Computed values

According to DFT (PBE), a neutral phosphorus-on-indium antisite defect (P_In) in zinc-blende InP (F-43m) (simulation box of 32 atoms) has a mean outward relaxation of the nearest neighbours around the defect of -0.125 Å and a maximum host-atom displacement of 0.125 Å.
At the PBE+D3(BJ) level, a neutral selenium-site vacancy (V_Se) (site 2 of 4) in ordered W0.5Mo0.5SSe (P3m1) (simulation box of 36 atoms) shows a mean outward relaxation of the nearest neighbours around the defect of -0.080 Å and a maximum host-atom displacement of 0.090 Å.
At the DFT (PBEsol) level, a neutral carbon-site vacancy (V_C) in C2GePb (P-4m2) (simulation box of 32 atoms) shows a mean outward relaxation of the nearest neighbours around the defect of -0.066 Å and a maximum host-atom displacement of 0.215 Å.
At the DFT (PBE) level, a neutral zinc-site vacancy (V_Zn) (site 3 of 3) in ordered Cd0.5Zn0.5O (Cm) (simulation box of 36 atoms) shows a mean outward relaxation of the nearest neighbours around the defect of 0.457 Å and a maximum host-atom displacement of 0.979 Å.